When MgGeO2 (P4/nmm) is calculated with rVV10, the theoretical minimum vertical band gap is 1.005 eV.
When tetragonal ordered Sn$_{0.2}$Si$_{0.3}$Ge$_{0.5}$ (I$\bar{4}$m2) (-1.2% biaxial strain in the (001) plane) is calculated with rSCAN, the atomic volume is 24 Å^3/atom.
We ran r2SCAN on trigonal PtPbCSn (P3m1) (at 12 GPa) and found that its theoretical energy band gap is 0.0 eV.
We ran PBEsol on Sc3Ga2N5 (I4/mmm) and found that its enthalpy of formation is -1.3 eV per atom.
We ran r2SCAN on hexagonal GeSb$_{4}$Te$_{7}$ (+2% biaxial strain in the (0001) plane) and found that its theoretical minimum vertical band gap is 0.155 eV.
We ran PBEsol on wurtzite CdS and found that its lowest Γ-point phonon frequency excluding acoustic modes (imaginary reported as negative) is 41.80 1/cm.
We ran PBE on 4H-SiC (P6$_{3}$mc) (started as P63mc) and found that its enthalpy of formation is -0.3 eV per atom. Experimentally, SiC (P63mc) has a formation enthalpy of -66.6 kJ/mol (4H).
We ran PBEsol on a two-dimensional structure of ordered Hf$_{0.5}$Zr$_{0.5}$Se$_{5}$ and found that its WF is 4.9 eV.